Simulation summary

When the gas-phase reaction ZrEt4 + NH3 → ZrEt3(NH2) + C2H6 is calculated with PBE0-D3(BJ) (remark: not checked against measurements), the reaction enthalpy at 298 K is -117.7 kJ/mol and the entropy of reaction, ΔS_rxn (T = 298 K, P = 1 bar) is 4 J/(mol K).